Q: What does GGA-PBE give for a neutral oxygen vacancy (4-fold site) in tetragonal O8TiZr3 (#121) (simulation box of 24 atoms)?
A: The greatest distance moved by any host atom is 0.208 Å.

Task: estimate the r²SCAN result for a neutral Sb interstitial in pyrite-type PtSb2 (Pa-3) (48-atom cell).
Answer: greatest distance moved by any host atom 1.946 Å

Task: estimate the GGA-PBEsol result for neutral interstitial oxygen in delta-molybdenum mononitride (#186) (simulation box of 32 atoms).
Answer: greatest distance moved by any host atom 0.332 Å

Q: What does GGA-PBEsol give for a neutral Al vacancy (site 2 of 2) in InAl2P3 (P3m1) (24-atom cell)?
A: The greatest distance moved by any host atom is 0.147 Å.

Task: estimate the GGA-PBE result for a neutral Zn interstitial in KZnP (P63/mmc) (under -1% of biaxial strain in the (0001) plane, 24-atom cell).
Answer: greatest distance moved by any host atom 0.510 Å

Task: estimate the GGA-PBEsol result for a neutral Ti interstitial in MgTi2P2O10 (P21/c) (30-atom cell).
Answer: greatest distance moved by any host atom 0.310 Å

Task: estimate the GGA-PBEsol result for neutral interstitial silver in 2H-metallic silver (simulation box of 36 atoms).
Answer: greatest distance moved by any host atom 1.434 Å

Q: What does DFT-LDA give for neutral interstitial mercury in monoclinic Cd2HgS2Se (#8) (simulation box of 36 atoms)?
A: The greatest distance moved by any host atom is 0.790 Å.

Q: What does r²SCAN give for a neutral O interstitial in BAl3P2As2 (P3m1) (32-atom cell)?
A: The greatest distance moved by any host atom is 0.477 Å.

Q: What does r²SCAN give for neutral interstitial hydrogen in trigonal Ge5Pb2Si5 (#156) (simulation box of 36 atoms)?
A: The greatest distance moved by any host atom is 0.463 Å.

Q: What does PBE+D3(BJ) give for neutral interstitial molybdenum in 2H-moly disulfide (#194) (simulation box of 24 atoms)?
A: The greatest distance moved by any host atom is 0.955 Å.

Task: estimate the GGA-PBEsol result for neutral interstitial hydrogen in rhombohedral Ag5IO6 (#167) (simulation box of 24 atoms).
Answer: greatest distance moved by any host atom 0.366 Å